First-principles data

1. Zr4Co4Si7 (space group I4/mmm): r2SCAN formation enthalpy -0.76 eV atom⁻¹